DFT results

Crystal & Symmetry & Case & Method & Remark & σ$_{n}$ (direct multiphonon, 300 K, q = +3) [cm²] \\
\hline
monoclinic HfO2 & P21/c & interstitial B, net spin 0 μB at charge +3 and 1 μB at charge +2, in a metastable form at charge +3 & HISS + one-dimensional multiphonon theory with HSE06 coupling & one charge is never the lowest (negative U); from an extrapolated curve; near or past the s-wave limit, so it only shows fast capture; such values missed their lab check badly, and real capture can be far faster & 2.9e-12 \\